DFT results

rubidium calcium chloride (RbCaCl3) in P4/mbm, (101)-oriented surface, 8.7 Å thick film by PBEsol => surface energy σ 0.3 J m⁻²
strontium zinc oxide (Sr2ZnO3) in C2/c, (001)-oriented surface, 5.9 Å thick film by PET-OMat-S (machine-learned potential) => surface energy σ 0.9 J m⁻²
sodium niobium selenide (Na3NbSe4) in I-43m, (001)-oriented surface, 14.7 Å thick film by AM05 (remark: doubtful: it includes the strain energy of another functional's geometry) => surface energy σ 0.2 J m⁻²
ordered In0.4Ga0.6P0.2Sb0.8 in R3m, (11-20)-oriented surface, 6.5 Å thick film by rev-vdW-DF2 (remark: doubtful: it includes the strain energy of another functional's geometry) => surface energy σ 0.5 J m⁻²
intermetallic YInBi2 in P4/mmm, (110)-oriented surface, 5.9 Å thick film by LDA (remark: doubtful: it includes the strain energy of another functional's geometry) => surface energy σ 0.6 J m⁻²
Co4Ni in Immm, (001) surface, 12.2 Å film by PBEsol => surface energy σ 3.0 J m⁻²
aluminum bismuth sulfide (AlBiS2) in R-3m, (11-20)-oriented surface, 7.0 Å thick film by rev-vdW-DF2 (remark: doubtful: it includes the strain energy of another functional's geometry) => surface energy σ 0.5 J m⁻²
Cs2Se in Fdd2, (010) surface, 9.6 Å film by HSE06 (remark: doubtful: it includes the strain energy of another functional's geometry) => surface energy σ 0.0 J m⁻²
zirconium titanium nitride (Zr2TiN) in Immm, (010)-oriented surface, 4.1 Å thick film by r2SCAN+SOC => surface energy σ 1.9 J m⁻²
intermetallic ScRhPtZn in F-43m, (110)-oriented surface, 8.8 Å thick film by vdW-DF2 (remark: doubtful: it includes the strain energy of another functional's geometry) => surface energy σ 1.0 J m⁻²
magnesium hafnium arsenide (MgHfAs2) in R-3m, (11-20)-oriented surface, 9.5 Å thick film by HSE06 (remark: doubtful: it includes the strain energy of another functional's geometry) => surface energy σ 1.2 J m⁻²
intermetallic SrNi4Ga2 in I4/mcm, (101)-oriented surface, 10.5 Å thick film by MACE-MPA-0 (machine-learned potential) => surface energy σ 1.2 J m⁻²
YBiV2O8 in I-4m2, (100) surface, 7.2 Å film by PBEsol => surface energy σ 0.4 J m⁻²
intermetallic Ag3InGa3 in P6_3/mmc, (0001)-oriented surface, 9.5 Å thick film by PBEsol => surface energy σ 0.6 J m⁻²
O'3-NaNiO2 in C2/m, (100)-oriented surface, 10.0 Å thick film by r2SCAN => surface energy σ 1.3 J m⁻²
intermetallic Y5PtZn4 in P4/mmm, (110)-oriented surface, 7.5 Å thick film by r2SCAN => surface energy σ 1.2 J m⁻²
ordered CaCu2Si0.5Ge0.5 in P-3m1, (10-10)-oriented surface, 3.5 Å thick film by PBEsol+D3 (remark: doubtful: it includes the strain energy of another functional's geometry) => surface energy σ 1.6 J m⁻²
francium silver gold chloride (Fr2AgAuCl6) in I4/mmm, (100)-oriented surface, 14.5 Å thick film by PET-MAD-S 1.6 (machine-learned potential) => surface energy σ 0.3 J m⁻²
intermetallic IrCo4Al5 in P4/mmm, (110)-oriented surface, 6.1 Å thick film by HSE06 (remark: doubtful: it includes the strain energy of another functional's geometry) => surface energy σ 2.5 J m⁻²
intermetallic La3Co in Pnma, (100)-oriented surface, 10.4 Å thick film by HSE06 (remark: doubtful: it includes the strain energy of another functional's geometry) => surface energy σ 0.9 J m⁻²
cesium potassium bromide (CsK2Br3) in Immm, (010)-oriented surface, 6.9 Å thick film by PBEsol+D3(BJ) (remark: doubtful: it includes the strain energy of another functional's geometry) => surface energy σ 0.2 J m⁻²
intermetallic RuPtNi2Al4 in P4mm, (110)-oriented surface, 8.5 Å thick film by r2SCAN => surface energy σ 1.7 J m⁻²
RbPS3 in Immm, (110)-oriented surface, 5.4 Å thick film by r2SCAN+D3(BJ) => surface energy σ 0.2 J m⁻²
NaLiBe2As2 in P-3m1, (11-20) surface, 5.7 Å film by PBEsol => surface energy σ 0.8 J m⁻²
Hg5S2Te3 in I-4m2, (100) surface, 4.4 Å film by r2SCAN (remark: doubtful: the cells may differ in a second way, such as a distortion that only some of them made, so their differences needn't come from the stated change) => surface energy σ 0.1 J m⁻²
Rb4HfTe4 in I-42m, (110) surface, 10.5 Å film by N12 (remark: doubtful: it includes the strain energy of another functional's geometry) => surface energy σ 0.1 J m⁻²
ordered In0.6Ga0.4P0.4Sb0.6 in R3m, (11-20)-oriented surface, 8.6 Å thick film by LDA (remark: doubtful: it includes the strain energy of another functional's geometry) => surface energy σ 0.5 J m⁻²
zirconium vanadium nitride (Zr2VN3) in Immm, (010)-oriented surface, 8.9 Å thick film by PBEsol => surface energy σ 1.4 J m⁻²
intermetallic IrNiCu2 in P4mm, (110)-oriented surface, 7.4 Å thick film by HSE12s (remark: doubtful: it includes the strain energy of another functional's geometry) => surface energy σ 1.9 J m⁻²
sodium cadmium phosphide (NaCd4P3) in R-3m, (11-20)-oriented surface, 8.6 Å thick film by PBEsol+D3(BJ) (remark: doubtful: it includes the strain energy of another functional's geometry) => surface energy σ 0.9 J m⁻²
Sc2AgGa2 in C2/m, (010) surface, 4.2 Å film by HSE06 (remark: doubtful: it includes the strain energy of another functional's geometry) => surface energy σ 1.4 J m⁻²
intermetallic MgTiTa in P4/nmm, (110)-oriented surface, 6.9 Å thick film by HSEsol (remark: doubtful: it includes the strain energy of another functional's geometry) => surface energy σ 1.9 J m⁻²